First-principles data

W [Pm-3n], dissolved Pd
functional: RPBE on r²SCAN geometries
remark: the same calculation in r2SCAN missed its lab check on differences between solutes
equilibrium vacancy-mechanism diffusion activation energy Q, measured from its lowest-energy site: 6.23 eV